Computed values

hybrid DFT (HSE06) predicts that Y incorporated on the La sublattice next to Si incorporated on the La sublattice (Y(La)–Si(La)) in hexagonal La₂O₃ (space group P-3m1) (charge 0, spin 1/2, about Cs symmetry, nucleus: La with 7 O at 2.35 to 2.75 Å, 6.64 Å from the atom with the most spin, mean of 2 alike) (remark: this charge is never the stable one; the isotropic part lacks core polarization) has a smallest-magnitude principal value of the HFC tensor A(¹³⁹La) of 13.1 MHz, a lanthanum-139 principal hyperfine constant A2 (second largest in magnitude) of 13.5 MHz and a largest-magnitude principal value of the ¹³⁹La hyperfine tensor of 14.0 MHz.